Computed values

MS1 run on WMoZrO8 in Cm, uniaxially strained by +0.75% along [010] finished: E_strained − E_unstrained = 0.248 meV/atom, tension-positive uniaxial stress = 0.663 GPa